First-principles data

Within PBEsol ΔSCF on r2SCAN+rVV10 geometries, a C atom (in C6H17HfN2O; bonded to 2 H, N and C; 2.5 Å above the adsorbate-free surface's top heavy atom) of the adsorbed product of the step O-Hf(NEtMe)3* + H2O → O-Hf(NEtMe)2(OH)* + HNEtMe (earlier: Hf(NEtMe)4 binds at O-H and loses NEtMe as HNEtMe) on amorphous HfO2 with 6.7 OH per nm² (coverage 0.84 per nm²) (remark: not checked against measurements; one small patch, and a learned potential made the glass; the product may have lower forms) is found to have a core-level C 1s binding-energy shift (relative to C bonded to 2 H, N and C in gaseous Hf(NEtMe)4) of -1.10 eV. Within r2SCAN ΔSCF on r2SCAN+rVV10 geometries, a Si atom (in C4H11NSi; bonded to H and N, and to O and Ir of the surface) of reacted SiH3(NEt2) (split into C4H11NSi (on Ir and O), OH (with O from the slab, with no bond to the surface) and H (on Ir)) on (2×2)-O_fcc/Ir(111) at θ_O = 0.25 (adsorbed at an areal density of 0.98/nm²) (remark: its lab check passed, but had no case like this; other products may be lower) is found to have a core-level Si 2p3/2 binding energy (from the Fermi level, calibrated to one measured line) of 100.15 eV. A Ga atom (neighbours O at 1.81, 1.89 and 1.92 Å; H at 1.54 Å; nearest metal Ga at 2.93 Å; 1.54 Å from the defect) at an O vacancy with two H 3.5 and 4.1 Å away (charge 0; as two H on metals; the missing O was bonded to 1 In and 2 Ga; the metals nearest to the vacant site are Ga at 2.0 Å, In at 2.0 Å, Ga at 2.3 Å, In at 3.0 Å and In at 3.5 Å) in amorphous In-Ga oxide (In:Ga = 1:2) was studied in r2SCAN ΔSCF (remark: not checked against measurements; a learned potential made the glass), where its core-level Ga 2p binding-energy shift (relative to its element's mean in the defect-free film) equals -0.18 eV. Within LAK on r2SCAN geometries, Nb-doped cubic SrTiO$_{3}$ (Pm-3m) with 3.7% of the Ti sites substituted (6.2×10²⁰ cm⁻³) (periodic charge-neutral doping, pristine r2SCAN lattice constants, SOC not included) (remark: not checked against measurements; forms that distort the whole host were lower) is found to have a number of free electrons per dopant of 1. Bi migration by the vacancy mechanism in V2AlC [P63/mmc] (on Al's site, paired with a vacancy of Al) was studied in optB86b-vdW on r2SCAN geometries (remark: the same calculation in r2SCAN missed its lab check; may not be converged with the cell's size), where its activation energy of diffusion at a fixed vacancy concentration equals 0.23 eV. Within HSE06 ΔSCF on r2SCAN+rVV10 geometries, a C atom (in C2H6NSb; bonded to 3 H and N; one of 2 alike) of the adsorbed product of the step O-Sb(NMe2)2* + H → O-Sb(NMe2)* + HNMe2 (earlier: Sb(NMe2)3 binds at O-H and loses NMe2 as HNMe2) on hydroxylated α-cristobalite SiO$_{2}$(101) (single silanols, 4.9 OH/nm²) (adsorbed at an areal density of 0.61/nm²) (remark: its lab check passed, but had no case like this; the product may have lower forms; less sure, as electrons probably drifted into a level that the hole pulls down) is found to have a core-level C 1s binding energy (from the vacuum level of the adsorbate-free surface, calibrated to one measured line) of 290.88 eV. Within transition-state theory on HSE06-D3(BJ)//r2SCAN+rVV10 with a ωB97M-V cluster correction, the reaction Ge-H* + WF6 → Ge-WF5* + HF (ligand exchange on a hydrogen-ended surface) on Ge(111):H with one H bonded to each outermost Ge (1.25 nm² simulation cell) (remark: not checked against measurements; its electronic state is in doubt) is found to have a log10 of the rate constant of crossing the barrier in s⁻¹ (from the adsorbed state, 100 °C) of -12.8, a log10 of the rate constant of crossing the barrier in s⁻¹ (from the adsorbed state, 200 °C) of -7.7, a log10 of the rate constant of crossing the barrier in s⁻¹ (from the adsorbed state, 300 °C) of -4.3 and a log10 of the rate constant of crossing the barrier in s⁻¹ (from the adsorbed state, 400 °C) of -2.0. Within LAK ΔSCF on r2SCAN geometries, a hydroxyl's O at interstitial H (charge +1) in a-InZnO (In:Zn = 1:5) (remark: a learned potential made the glass; without the cell's charged background, about 0.2 eV higher per unit of positive charge; some sites include a lasting rearrangement of the glass) is found to have a core-level O 1s binding-energy shift (relative to its element's mean in the defect-free film, mean over 27 sites) of 1.63 eV, a core-level O 1s binding-energy shift (relative to its element's mean in the defect-free film, lowest of 27 sites) of 0.90 eV, a core-level O 1s binding-energy shift (relative to its element's mean in the defect-free film, highest of 27 sites) of 2.64 eV, a core-level O 1s binding-energy shift (relative to its element's mean in the defect-free film, mean over the 6 sites where it's bonded to 1 In and 2 Zn) of 1.68 eV and a core-level O 1s binding-energy shift (relative to its element's mean in the defect-free film, mean over the 19 sites where it's bonded to 3 Zn) of 1.67 eV. SiH$_{2}$I$_{2}$* dissociation into SiHI$_{2}$* and H* on Si-terminated Mo$_{3}$Si(110) with 5.9 preadsorbed I atoms per nm² (periodic surface cell of 1.35 square nanometres) was studied in optB88-vdW//rev-vdW-DF2 (remark: the same calculation in rev-vdW-DF2 missed its lab check on clean surfaces' barriers; the layer rearranges into a higher form than its reference, and a lower one may exist), where its activation barrier from the adsorbed reactant equals 1.20 eV and its reverse activation barrier from the separately adsorbed products equals 0.31 eV. Within r2SCAN+rVV10, a C atom (bonded to 3 H and C; 4.2 Å above the adsorbate-free surface's top heavy atom) of intact adsorbed ZnEt2 on pristine tungsten (110) substrate (adsorbed at an areal density of 0.88/nm²) (remark: at best metastable, as a reacted form is lower) is found to have a shortest bond length C-H of 1.09 Å, a longest bond length C-H of 1.10 Å and a bond length C-C of 1.52 Å. Pd$_{Al}$ in AlN (aluminum nitride) (charge -1, spin 1, about Cs symmetry, nucleus: N with 3 Al at 1.84 to 1.85 Å and 1 Pd at 2.13 Å, 2.13 Å from the atom with the most spin, mean of 2 alike) was studied in DD-PBE0 on HSE06 geometries, where its isotropic ¹⁴N hyperfine coupling a equals 11.4 MHz, its axial ¹⁴N hyperfine coupling b (A∥ = a + 2b) equals 4.90 MHz, its quadrupole coupling eQVzz/h of ¹⁴N equals 1.90 MHz and its net spin on the atom (in its Voronoi cell) equals 0.208 electrons. The removal of one surface atom as Ru(g) on bare Ru(10-10) following sulfur adsorption, 2.2 × 10¹⁴ cm⁻² S added (in-plane supercell area: 0.92 nm2) was studied in RPBE//r2SCAN+rVV10 (remark: not checked against measurements; an upper bound; r2SCAN+rVV10's magnetism here may be an artefact), where its removal energy (at the easiest site found, with any ligands taken from the surface) equals 6.74 eV. Within r²SCAN, a regular Si-O bond near the interface of nitrided SiO2 on Si0.75Ge0.25(110) strained to Si (0.0 Å into the amorphous SiO2 from interface 1, total charge 0, reaction: among the atoms of Si-O + H2, a step that breaks H-H and forms Si-H and O-H) (remark: one path at one site in one model; a more direct path may be much lower; not checked against measurements) is found to have a forward barrier of 1.79 eV and a reverse barrier of 0.55 eV. a single interstitial Zn atom in a-Ru$_{70}$Ta$_{30}$ (seeded in the largest open-volume sites and relaxed, site-averaged) was studied in r²SCAN (remark: a learned potential made the glass), where its Bader charge of Zn (at the easiest hop's saddle) equals 0.05 e, its Bader volume of Zn (at the easiest hop's saddle) equals 12.0 Å³, its magnetic moment of Zn (at the easiest hop's saddle) equals 0 μB and its distance from Zn to its nearest atom (at the easiest hop's saddle) equals 2.43 Å. Within r²SCAN, B$_{Si}$–Cl$_{C}$ in 4H-silicon carbide (4H structure, charge state 0, at the carbon site coordinated by 4 Si at 1.88 to 1.90 Å and the silicon site coordinated by 4 C at 1.88 to 1.89 Å) (remark: such values missed their lab check; the frozen core may make Si's shifts 10 to 20% too large) is found to have an initial-state Si 2p binding-energy shift from the perfect crystal (one atom 3.7 Å from the defect's centre, the higher in value of 2 sorts there) of -0.02 eV. Within binary-encounter-Bethe (BEB) theory on Hartree-Fock orbitals with an ωB97M-V threshold, gaseous SnMeF (name: fluoro(methyl)tin) (remark: this method missed its lab check) is found to have a peak total electron-impact ionization cross section of 7.65 Å². V migration by the interstitial mechanism in rutile GeO2 [P42/mnm] (path: the lowest for long-range travel along one line, charge +3) was studied in HSE06 (remark: the supercell may bias an open shell's anisotropy; not checked against measurements), where its slope of the migration barrier with tensile biaxial strain in the (001) plane equals -55 meV/% and its slope of the migration barrier with tensile strain under uniaxial stress along [100] equals -15 meV/%. H interstitial near the amorphous Al$_{2}$O$_{3}$/amorphous Si$_{3}$N$_{4}$ interface (host a-Al$_{2}$O$_{3}$, depth from interface 2: 0.5 Å, bonded neighbors: 1 O at q = +1, 2 Al at q = -1) was studied in HSE06 (remark: one site in one model; its depth differs with its charge), where its net spin moment (charge state +1) equals 0.00 μB, its length of the H atom's shortest bond, to O (charge state +1) equals 0.974 Å and its intrinsic atomic orbital (IAO) charge of the H atom (charge state +1) equals 0.39 e. Within r2SCAN ΔSCF on r2SCAN+rVV10 geometries, an N atom (bonded to 2 C and Zr; one of 2 alike) of intact adsorbed Zr(NMe2)4 on clean (010)-oriented NiSi surface (Pnma convention, b shorter than a and c) (adsorbed at an areal density of 0.44/nm²) (remark: not checked against measurements; the thin slab distorts; the surface is metastable, as it has a lower form; partly dissociated, with a bond stretched by over 18%) is found to have a core-level N 1s binding-energy shift (relative to N bonded to 2 C and Zr in gaseous Zr(NMe2)4, after adding the adsorbate-free surface's work function) of -0.15 eV, an initial-state part of the N 1s shift (relative to N bonded to 2 C and Zr in gaseous Zr(NMe2)4, after adding the adsorbate-free surface's work function) of 1.71 eV and a final-state (screening) part of the N 1s shift (relative to N bonded to 2 C and Zr in gaseous Zr(NMe2)4, after adding the adsorbate-free surface's work function) of -1.86 eV. substitutional Ti on the Si site with added H near the Si$_{4}$O$_{5}$N$_{2}$/Si(001) interface (3.1 Å from interface 1 on the Si side) was studied in r²SCAN (remark: one site in one model; the passivant doesn't stay bonded at the defect; includes a wider rearrangement of the stack; not checked against measurements), where its binding energy (positive if bound) relative to a free H atom (Fermi level at the VBM of Si) equals 2.13 eV. Within ωB97M-V/SMD//B3LYP-D4, Si–H oxidation in SiH(SiH$_{3}$)$_{2}$–H (Si cluster model) by H$_{2}$O$_{2}$(aq) (1 M etchant plus 6 more explicit water molecules, one-step oxidation channel, not the lowest channel identified) (remark: this method missed its lab check) is found to have a Gibbs energy barrier at 25 °C (largest rise from the reactants or any minimum reached first) of 145.6 kJ/mol. a Si vacancy near the interface of SiO$_{2}$ on the polar faces of 4H-SiC (model 3) (0.6 Å into 4H-SiC from interface 1, the Si face (0001) against SiO$_{2}$, site bonded to 3 C + 1 O) was studied in HSE06 (remark: one site in one model; shallow levels aren't counted; the defect moves or rebonds away from this site; includes a wider rearrangement of the stack; its rebonding leaves an atom further out short of a bond; a broken-symmetry spin state), where its stable charge with the Fermi level at the VBM of 4H-SiC equals 2 e and its stable charge with the Fermi level at the CBM of 4H-SiC equals -3 e. Within harmonic transition-state theory on RPBE//rev-vdW-DF2, CH$_{2}$CHCCH* → CHCHCCH* + H* on the Al-terminated NiAl(100) surface is found to have a log10 of the forward rate constant in s⁻¹ (200 °C) of 1.9, a log10 of the forward rate constant in s⁻¹ (300 °C) of 3.9, a log10 of the forward rate constant in s⁻¹ (400 °C) of 5.4, a log10 of the backward rate constant in s⁻¹ (300 °C, per site at unit coverages) of 3.3 and a log10 of the reaction probability per collision from the gas (300 °C) of 0.0. Within G0W0@ωB97X-D3(BJ)//ωB97X-D3(BJ), gaseous GeF2(NH2)2 (name: diaminodifluorogermane) is found to have a binding energy of occupied level 1 (counted from the highest, with levels of like energy grouped) of 11.1 eV, a binding energy of occupied level 2 (counted from the highest, with levels of like energy grouped) of 11.3 eV, a binding energy of occupied level 3 (counted from the highest, with levels of like energy grouped) of 14.0 eV, a binding energy of occupied level 4 (counted from the highest, with levels of like energy grouped) of 14.6 eV, a binding energy of occupied level 5 (counted from the highest, with levels of like energy grouped) of 14.9 eV and a binding energy of occupied level 6 (counted from the highest, with levels of like energy grouped) of 15.8 eV. Within HSE06 on r2SCAN geometries, a Zn atom (bonded to 4 O; 3.99 Å from the defect) at an O vacancy (charge 0; the missing O was bonded to 1 In, 1 Ga and 2 Zn; nearest metals In at 1.5 Å, Zn at 1.8 Å, Ga at 2.0 Å, Zn at 2.5 Å and Ga at 3.6 Å) in amorphous In-Ga-Zn-O (In:Ga:Zn = 1:3:2) (remark: such values missed their lab check; a learned potential made the glass) is found to have a quadrupole coupling C_Q of ⁶⁷Zn of 26.5 MHz. Within harmonic transition-state theory on optB88-vdW//rev-vdW-DF2, H loss from adsorbed CH$_{3}$CH(CH$_{3}$)OH to give CH$_{3}$CH(CH$_{2}$)OH* and H* on Mo(110) after preadsorption of 2.3 C5H5 per nm² (periodic surface cell of 1.75 square nanometres) (remark: the same calculation in rev-vdW-DF2 missed its lab check on clean surfaces' barriers; any barrier to entering the layer is left out; may be too fast, as any rise to the separated fragments isn't counted) is found to have a log10 of the reaction probability per collision from the gas (300 °C, if the layer doesn't block it) of -3.0. An In atom (with a share of the trapped electrons; neighbours O at 2.17, 2.18, 2.23, 2.25 and 2.27 Å; nearest metal Ga at 2.70 Å; 4.92 Å from the defect) at an O vacancy holding one H (charge -1; as H on metal; the missing O was bonded to 1 In and 2 Ga; nearest metals Ga at 1.8 Å, In at 2.4 Å, Ga at 2.8 Å, In at 3.4 Å and Ga at 3.5 Å) in amorphous In-Ga-Zn-O (In:Ga:Zn = 3:2:1) was studied in r2SCAN ΔSCF (remark: not checked against measurements; a learned potential made the glass; it may ionize in a larger cell; metals trap two of the electrons, and in HSE06 such forms are almost never as stable as charge +1; without the cell's charged background, about 0.2 eV higher per unit of positive charge), where its core-level In 3d binding-energy shift (relative to its element's mean in the defect-free film) equals -0.93 eV. The reaction SiH3* + H* → SiH4(g) (recombinative desorption) at an adatom and the nearest rest atom (N-SiH3 and In-H) on N-adatom-decorated InN(0001)-(2×2) covered with H apart from the reacting site (1.30 nm² simulation cell) was studied in transition-state theory on rev-vdW-DF2//r2SCAN+rVV10 (remark: r2SCAN+rVV10 missed its lab check on barriers; the products lie above the transition state; the reference surface relaxed to a lower form), where its log10 of the rate constant of crossing the barrier in s⁻¹ (400 °C) equals -6.1, its log10 of the rate constant of crossing the barrier in s⁻¹ (550 °C) equals -2.6 and its log10 of the rate constant of crossing the barrier in s⁻¹ (700 °C) equals -0.2. Within transition-state theory on HSE06//r2SCAN+rVV10 with r2SCAN+rVV10's prefactor, a single Pd atom adsorbed on monolayer MoTe$_{2}$ (remark: the same calculation in r2SCAN+rVV10 missed its lab check on barriers) is found to have a rate per path of hopping in the easiest direction (25 °C) of 1e+06 s⁻¹, a rate per path of hopping in the easiest direction (100 °C) of 2.2e+07 s⁻¹, a rate per path of hopping in the easiest direction (250 °C) of 7.6e+08 s⁻¹ and a rate per path of hopping in the easiest direction (400 °C) of 5.4e+09 s⁻¹. The reaction N-H* + V(NMe2)4 → N-V(NMe2)3* + HNMe2 (first ligand exchange) on β-Si$_{3}$N$_{4}$(0001) with 6.0 surface NH$_{2}$ and 6.0 surface NH species per square nanometre (1.50 nm² simulation cell) was studied in ωB97M-V//r2SCAN+rVV10 (remark: r2SCAN+rVV10 missed its lab check on barriers), where its activation barrier (from the adsorbed state) equals 1.53 eV, its transition-state energy (relative to the separated reactants) equals 0.83 eV and its reverse barrier (from the adsorbed products) equals 0.32 eV. Within transition-state theory on PBE0-D3(BJ) on r2SCAN+rVV10 geometries, one N2 molecule in a-MgAl$_{2}$O$_{4}$ (remark: not checked against measurements; a learned potential made the glass; uncertain by an order of magnitude or more; a real film may be far more permeable; in some cells a lower path may be missing, or what the saddle joins is unconfirmed, or the top is approximate, as no saddle converged, or the gas is partly an ion, which semilocal DFT favours) is found to have a log10 of the permeability in mol/(m s Pa) (dilute gas, 25 °C, median over 5 cells) of -82.6, a log10 of the permeability in mol/(m s Pa) (dilute gas, 200 °C, median over 5 cells) of -57.8 and a log10 of the permeability in mol/(m s Pa) (dilute gas, 400 °C, median over 5 cells) of -45.2. Within RPBE ΔSCF on r2SCAN+rVV10 geometries, a surface Ta atom (bonded to 10 Ta, and to C and O of the adsorbate; level with the adsorbate-free surface's top heavy atom; one of 4 alike) beside the adsorbed product of the step Ru(dmbd)(CO)3 → Ru(dmbd)(CO)2* + CO* (dmbd = 2,3-dimethylbutadiene) on bare Ta(110) (coverage 0.81 per nm²) (remark: its lab check passed, but had no case like this; the product may have lower forms) is found to have a core-level Ta 4f7/2 binding energy (from the Fermi level, calibrated to one measured line) of 22.19 eV and a core-level Ta 4f7/2 binding-energy shift (relative to the substrate's own line) of 0.62 eV.